Simulation summary

Task: estimate the TASK result for an O vacancy with added H near the interface of SiO2 on the polar faces of GaN (1.4 Å into the amorphous SiO2 from interface 2, the N face, (000-1), of GaN against SiO2) (remark: one site in one model; a metastable level in HSE06; the passivant doesn't stay bonded at the defect; a nearby site is lower; a lower state of another sort isn't counted; the same calculation in HSE06 missed its lab check).
Answer: ε(+2/+1) − E_VBM, GaN 0.56 eV